Calculations on a C atom (in C8H20N2Si; bonded to N and 3 C; C-N 1.48 Å, C-C 1.53 Å) of reacted SiH2(NHtBu)2 (split into C8H21N2Si (on Ru) and H (on Ru)) on clean Ru(0001) surface (coverage = 0.63/nm2) with r2SCAN+rVV10 (remark: other products may be lower) yield a vertical distance above the highest heavy atom of the adsorbate-free surface of 4.3 Å.

With DD-RSH-CAM, we obtain for the point defect Si_i in indium aluminum nitride InAl7N8 [No. 8] (ordered phase of the alloy) (remark: a lower state may be missing; the guest may have taken a host atom's site; not converged with the cell's size; this method missed its lab check) a transition level ε(2+/4+) measured from the VBM of 3.13 eV and a transition level ε(2+/4+) measured down from the CBM of 2.09 eV.

With HSE06 on r2SCAN+rVV10 geometries, we obtain for a proton bound to O at the 180° domain wall on (100) in polar orthorhombic (Pca21) ZrO2 (with the tetragonal pattern kept and the polar layers in register, charge +1, defect at (0.25, 0.75, 0.25) of the non-polar parent's cell, 3-fold O site, one defect per 51 Å² of wall) (remark: not checked against measurements; uncorrected for its images' field, which can attract the wall) an absolute difference in defect energy between the two domains of 0.008 eV.

Calculations on the H_i–Ta_Zr pair in monoclinic zirconia (charge 0, C1 symmetry, local vibrational mode: the 3rd highest of 3) with r²SCAN yield a harmonic wavenumber shift Δν for ¹⁸O-for-¹⁶O substitution at a neighboring oxygen atom of -3.3 1/cm.

With r2SCAN-D4//ωB97X-D3(BJ), we obtain for the gas-phase dissociative ionization e⁻ + GaMe2(OiPr) → GaMe(OiPr)⁺ + CH3 + 2 e⁻ (remark: not checked against measurements) a thermochemical threshold at 0 K of 9.33 eV.

Calculations on anatase-phase TiO2 in which sulfur replaces 1 of the oxygen atoms in 8 formula units (stress-free, space group Cm, the ideal anatase cell's axes a ≤ b) with LDA (remark: not checked against measurements; functionals give different space groups; includes local shifts around the defects) yield an average a-axis polar displacement of titanium atoms of 0.076 Å, a site-averaged Ti polar displacement δ_b of 0.000 Å and a mean Ti polar displacement ⟨u_c⟩ of 0.003 Å.

With optB88-vdW//rev-vdW-DF2, we obtain for atomic H adsorbed on Ni/Si-terminated NiSi(111) precovered with 1.9 acac per nm² (1.54 nm² cell, acac: acetylacetonate) (remark: the same calculation in rev-vdW-DF2 missed its lab check on clean surfaces; the clean surface's cell may differ in width) a coverage-induced change in adsorption energy from the clean surface (positive if weaker) of 0.03 eV.

With r2SCAN+rVV10, we obtain for La-substituted polar orthorhombic Hf0.5Zr0.5O2 with La on 6.25% of cation sites and 1.56% of the O sites vacant to compensate it (on a (001) polar-phase template at 0% epitaxial strain, in its own energetically favored orientation, one Hf15Zr15La2O63 quasirandom configuration) a cell volume normalised by the number of cation sites of 34.17 Å^3 and an average in-plane normal stress, (σ_1 + σ_2)/2, tension positive of 0.0 GPa.

Calculations on germanium interstitial in methylated silica glass (SiCOH) with two methyls per three silicon atoms (+2 charge state, Fermi level at the middle of the gap, averaged over supercells using the most stable site in each) with r2SCAN+rVV10 on r2SCAN geometries (remark: not checked against measurements; the glass is a bond-switching model) yield a solution energy with respect to elemental bulk Ge of 4.54 eV and a solution energy relative to a free Ge atom of 0.48 eV.

With r2SCAN with a full core hole, we obtain for an O atom (neighbours Ga at 1.80 Å (which has 4 O), Zn at 1.95 Å (4 O), Ga at 1.95 Å (5 O)) in InGaZnO4 (amorphous, low density, 5.24 g/cm³) (defect-free, melt-quenched sample 2, broadened by 1 eV, energy scale aligned to the experimental peak of ZnO) (remark: such values missed their lab check; a learned potential made the glass) an oxygen K-edge photoabsorption onset (defined by σ reaching 0.25 Mb) of 532.41 eV, an O K-edge XAS centroid (528–548 eV) of 538.50 eV and a position of the only O K-edge absorption peak of 535.1 eV.

Calculations on the reaction C2H6* → 2 CH3* on Si-terminated tetragonal MoSi2(112) with optB88-vdW//rev-vdW-DF2 (remark: the same calculation in rev-vdW-DF2 missed its lab check) yield a transition-state energy relative to the adsorbed reactant of 2.15 eV and a transition-state energy relative to the gas-phase reactant of 1.86 eV.

Calculations on the reaction O-H* + RuCpEt(CO)2 → O-Ru(C5H5)(CO)2* + C2H6 (RuCpEt(CO)2 = dicarbonyl(cyclopentadienyl)(ethyl)ruthenium) on amorphous Ta2O5 with 4.7 OH per nm² (1.27 nm² cell, gas at 10 Pa) with transition-state theory on HSE06-D3(BJ)//r2SCAN+rVV10 (remark: r2SCAN+rVV10 missed its lab check on sticking probabilities; one patch of a glass that a learned potential made; the slab has a lower form) yield an E_a(from adsorbed state, 250 °C) in the Arrhenius rate law of 1.05 eV, a log10 of the forward rate constant from the adsorbed state (s⁻¹) at 250 °C of 2.5, a log10(k_rev/s⁻¹) at 250 °C of -2.5 and a log10 γ (γ = reaction probability per collision) at 250 °C of -4.0.

Calculations on C49 titanium disilicide with HSE (remark: not checked against measurements) yield a specific Sharvin conductance, (111) plane of 0.366 ×10¹⁵ S/m² and a ballistic conductance per area, mean over all planes of 0.321 ×10¹⁵ S/m².

Calculations on the etch step (*N)2(*NH)SiF + HF(g) + HF(g) → (*N)2SiF2···*NH2 + HF(g) (HF adding across the Si-N back bond (to *NH), with a second HF as the proton's relay) on β-Si3N4(0001) with 6.0 × 10¹⁴ F/cm² and 6.0 × 10¹⁴ NH/cm² (lateral cell size: 1.50 nm²) with transition-state theory on r2SCAN+rVV10 (remark: this method missed its lab check on barriers; a lower path may exist) yield a decadic logarithm of the barrier-crossing rate constant in s⁻¹ from the adsorbed state at 25 °C of -4.7, a decadic logarithm of the barrier-crossing rate constant in s⁻¹ from the adsorbed state at 250 °C of 1.6 and a decadic logarithm of the barrier-crossing rate constant in s⁻¹ from the adsorbed state at 600 °C of 4.8.

With HSE, we obtain for the N_i–Al_Ga pair in hexagonal gallium nitride (charge +2, spin 1/2, about C1 symmetry, nucleus: Ga with 4 N at 1.92 to 1.97 Å, 5.36 Å from the atom with the most spin) (remark: the isotropic part lacks core polarization) a principal value of A(⁶⁹Ga) closest to zero of 6.64 MHz, an intermediate-magnitude principal value of the ⁶⁹Ga hyperfine tensor of 6.93 MHz and a largest-magnitude principal value of the ⁶⁹Ga hyperfine tensor of 9.22 MHz.

Calculations on wurtzite AlN with Mg on 8.33% of the cation sites and Ti on 8.33% of the cation sites ((0001) film at +3% biaxial strain, one quasi-random Al40Mg4Ti4N48 cell) with GGA-PBEsol (remark: the same calculation in HSE06 missed its lab check) yield a computed band gap (counting any defect levels) of 1.8 eV.

With HSE06-D3(BJ)//r2SCAN+rVV10, we obtain for the reaction [C2H3O2]* + Ru(tmm)(CO)3 → [C2H3O2]Ru(tmm)(CO)2* + CO (Ru(tmm)(CO)3 = tricarbonyl(trimethylenemethane)ruthenium) at a full inhibitor layer of acetic acid (bound by AcOH + OH* → C2H3O2* + H2O; 5.7 per nm²) on wurtzite-type CoO(0001) surface with a bridging OH coverage of 5.7 nm⁻² (model of the native oxide of Co) (1.40 nm² periodic slab model) (remark: not checked against measurements) a reaction energy to the adsorbed products, relative to the separated reactants of 1.33 eV and a reaction energy from the separated reactants to the separated products of 1.35 eV.

Calculations on a surface O atom (bonded to Si, and to Hf of the adsorbate; 0.3 Å below the adsorbate-free surface's top heavy atom) beside the adsorbed product of the step O-H* + Hf(OMe)4 → O-Hf(OMe)3* + MeOH on α-cristobalite SiO2(101) with 4.9 Q³ silanols/nm² (coverage = 0.61/nm2) with r2SCAN ΔSCF on r2SCAN+rVV10 geometries (remark: its lab check passed, but had no case like this; the product may have lower forms) yield an O 1s binding energy (referenced to the vacuum level of the adsorbate-free surface, calibrated to one measured line) of 536.93 eV, an O 1s core-level shift with respect to the substrate line of -1.04 eV, an O 1s initial-state shift vs. the substrate line of -0.48 eV and a relaxation contribution to the O 1s chemical shift with respect to the substrate peak of -0.56 eV.

Calculations on wurtzite GaN with Be on 8.33% of the cation sites and Si on 8.33% of the cation sites (stress-free, one quasi-random Ga40Be4Si4N48 cell, single domain) with r2SCAN+rVV10 (remark: this method missed its lab check) yield a piezoelectric coefficient d33 of 2.2 pm/V, a piezoelectric coefficient d31 of -1.2 pm/V, a piezoelectric coefficient d15 of -2.5 pm/V and an effective d33,f of a film clamped by its substrate, along c of 1.62 pm/V.

With HSE, we obtain for an O atom (bonded to 2 Al at 1.80 to 1.81 Å and 1 Ga at 2.05 Å; 1.5 Å from the defect's centre; 0.8 Å into the amorphous Al2O3 from the interface at the Ga face (0001) of GaN) at an O vacancy (charge +2; 0.8 Å into the amorphous Al2O3 from the interface at the Ga face (0001) of GaN) in a stack of Al2O3 on GaN(0001) (remark: one small model of the interface; the glass has partly ordered; includes a wider rearrangement of the stack) an oxygen partial atomic charge (IAO scheme, ground state) of -0.85 e.

Calculations on the reaction Al(CH3CH(CH2)CH3)Cl2* → AlCl2* + CH3CH(CH2)CH3* on Al/Rh-terminated RhAl(110) with harmonic transition-state theory on RPBE//rev-vdW-DF2 (remark: an earlier saddle may be higher) yield a log10 of the forward rate constant in s⁻¹ at 200 °C of 8.5, a log10 of the forward rate constant in s⁻¹ at 300 °C of 9.2, a log10 of the forward rate constant in s⁻¹ at 400 °C of 9.7, a log10 k_b (s⁻¹ per site, unit coverages) at 300 °C of 8.6 and a base-10 logarithm of the reactive sticking coefficient at 300 °C of -3.6.

With r2SCAN+rVV10, we obtain for Pca2₁ Hf0.5Zr0.5O2 with Gd on 6.25% and Ta on 6.25% of the cation sites (σ = 0, Hf14Zr14Gd2Ta2O64 SQS (one configuration), homogeneous P reversal through Pbcm, O anions traversing the metal planes) (remark: not checked against measurements) a barrier height for polarization switching of 140.5 meV per formula unit, a ΔE(reversed − initial), same dopant site occupancy of 0.4 meV per formula unit and a ferroelectric polarization P_s along c, half of the total reversal 2P_s of 67.0 μC/cm².

Calculations on the gas-phase dissociation NiClBr → NiBr + Cl with B2GP-PLYP-D3(BJ)//ωB97X-D3(BJ) (remark: not checked against measurements) yield an energy required to break the bond at T = 0 K of 3.18 eV.

With B3LYP-D4/C-PCM, we obtain for the third transition state in the aqueous cleavage of the Si-O bond of Si(OH)3-OGa(OH)2(H2O) (a cluster model of a silicate of Ga) by HF2⁻ (3 further explicit waters, etchant at 1 mol/L, associative path; at this point: Si-O breaks) a Si-O bond distance (bond to the leaving group) of 2.213 Å and a magnitude of the unstable-mode frequency of 143 1/cm.